At the LDA level, a neutral vacant hydrogen site (VH) (site 2 of 3) in LiH3NI (space group P21) (48-atom cell, from the pure elements) (remark: doubtful: it includes the strain energy of another functional's geometry) shows a formation energy of 3.09 eV.
According to r²SCAN, the copper manganese zirconium sulfide CuMnZrS4 (space group Imma) has a lattice constant a of 7.275 Å, a lattice constant b of 7.310 Å and a lattice constant c of 10.12 Å.
At the r²SCAN+D3(BJ) level, a neutral sulfur antisite on the selenium site (SSe) (site 2 of 5) in TaSn2SSe5 (space group P3m1) (36-atom cell) shows a density of states within about 0.4 eV of the Fermi level of 0.234 states/eV per atom.
According to MS-B86bl, the lanthanum palladium gallium silicide LaPdGa2Si (space group C2) has a density of states within about 0.4 eV of the Fermi level of 0.274 states/eV per atom.
At the r²SCAN level, the (100) face of rubidium lithium zinc oxide RbLiZnO2 (space group I-4m2) (5.2 Å film) shows a surface energy of 0.93 J/m2.
According to LDA, Ti6C2N(101) (space group P42/mnm) (8.7 Å film) has a work function of 3.59 eV.
At the BEEF-vdW level, Sb3Se4 (space group C2/m) shows a density of states within about 0.2 eV of the Fermi level of 0.232 states/eV per atom.
According to GGA-PBEsol, a germanium-on-phosphorus substitution (GeP) (site 5 of 6) in TaNb3AsP3 (space group Cm) (1 in 12) (remark: doubtful: it relaxed to a cell whose proportions differ from the given one's by over 8%) has a substitution energy of 1.81 eV.
At the HSE level, Rh3GeBi2 (space group Cm) shows a density of states within about 0.4 eV of the Fermi level of 0.405 states/eV per atom.
According to MS1, a gold-on-tin substitution (AuSn) in Ti5Sn3 intermetallic (space group P63/mcm) (1 in 12) has a density of states within about 0.4 eV of the Fermi level of 0.821 states/eV per atom.
According to SevenNet-l3i5 (machine-learned potential), the scandium tin nitride Sc2SnN (space group R-3m) (remark: without LO-TO splitting) has a highest zone-center phonon frequency of 410 cm-1.
According to GGA-PBEsol, SrCa2Cu9 intermetallic (space group C2/m) (remark: doubtful: it relaxed to a cell whose proportions differ from the given one's by over 8%) has a density of states within about 0.4 eV of the Fermi level of 0.447 states/eV per atom, a shear modulus (Hill average) of 27.56 GPa, a Young's modulus (Hill average) of 74.46 GPa, an elastic constant C11 of 108.5 GPa, an elastic constant C12 of 69.33 GPa and an elastic constant C13 of 62.91 GPa.
According to HSE, the copper mercury cobalt sulfide CuHg3Co4S8 (space group R-3m) (remark: doubtful: it includes the strain energy of another functional's geometry) has a formation energy of -0.28 eV/atom.
According to PET-OMat-S (machine-learned potential), an antimony-on-tellurium substitution (SbTe) (site 1 of 6) in Sn3Ge5Se2Te6 (space group Cm) (1 in 18) has a substitution energy of 0.66 eV.
At the HSE level, the (100) face of indium aluminum sulfide InAlS2 (space group C2) (15.0 Å film) shows a theoretical band gap of 1.72 eV.
At the r²SCAN+SOC level, RuSbAs (space group P21/c) shows a theoretical band gap of 0.37 eV.
At the r²SCAN+rVV10 level, a chromium-on-tantalum substitution (CrTa) (site 1 of 2) in 6R-TaS2 (1 in 8) (remark: doubtful) shows a density of states within about 0.4 eV of the Fermi level of 0.385 states/eV per atom and a net spin moment of the cell of 4.11 μB.
According to GGA-PBEsol, the cadmium mercury zinc selenide Cd2HgZn3Se6 (space group P3m1) has a shear modulus (Hill average) of 19.07 GPa, a Young's modulus (Hill average) of 51.41 GPa, an elastic constant C11 of 80.05 GPa, an elastic constant C12 of 43.86 GPa and an elastic constant C13 of 38.87 GPa.
According to GGA-PBEsol, InSbTe4 (space group C2/m) has a volume of 30.0 Å³/atom.
At the GGA-PBEsol level, the (001) face of Ni3Sn intermetallic (space group Pmmn) (9.0 Å film) shows a work function of 4.72 eV.
According to r²SCAN+rVV10, Cl substituting for S (site 2 of 3) in Cd6S5Se (space group P1) (1 in 15) (remark: doubtful) has a substitution energy of 0.70 eV.
According to r²SCAN+D3(BJ), Hf3TaS2Se6 (space group P2/m) has a lattice constant a of 8.797 Å, a lattice constant b of 3.643 Å, a lattice constant c of 8.847 Å, a density of 7.350 g/cm³, a mean distance to the nearest neighbour of 2.582 Å and a β of the conventional cell of 91.59 °.
According to r²SCAN, Ag substituting for Rh in RhPtGe2 (space group Pmn21) (1 in 8) has a lattice constant a of 3.639 Å, a lattice constant b of 5.611 Å, a lattice constant c of 6.223 Å, a mean distance from the doped site to its 10 nearest neighbours of 2.775 Å and a change in volume per atom of 0.961 %.
According to PET-OMAD-S (machine-learned potential), a neutral zinc antisite on the sulfur site (ZnS) (next to 1 Cd, 2 Hg and 1 Zn) in cadmium mercury zinc sulfide CdHgZnS3 (space group Pmm2) (24-atom cell, from the pure elements) has a formation energy of 3.13 eV.